{"compound": "Ga3PAsSb", "space_group": "Imm2", "system": "neutral P-on-Sb antisite, 30-atom cell, from the pure elements", "method": "PET-OMat-S+D3(BJ) (machine-learned potential)", "formation enthalpy [eV]": -0.73}